4H-silicon carbide, Al at the Si position next to a vacancy on the C sublattice (AlSi–VC), 4H polytype, charge -2, spin 1/2, on the hexagonal site of Si and the quasi-cubic site of C, about Cs symmetry, nucleus: C with 4 Si at 1.87 to 1.94 Å, 1.94 Å from the atom with the most spin, mean of 2 alike | HSE | ¹³C isotropic hyperfine parameter a<sub>iso</sub> 35.4 MHz | anisotropic ¹³C HFC A<sub>aniso</sub> (A∥ = A<sub>iso</sub> + 2A_aniso) 7.37 MHz | net spin within the atom's Voronoi cell 0.074 electrons | integrated s spin density inside the atomic PAW sphere 0.006 electrons | net p-electron spin within the atom's projector augmented-wave sphere 0.038 electrons